First-principles data

Q: What does DFT (LDA) give for tetragonal Pb2ZrTiO6 in No. 107 (remark: doubtful: the cell and its end members may not have kept one structure)?
A: The energy of mixing from PbTiO3 and PbZrO3 in the P4mm structure is 2.270 meV/atom.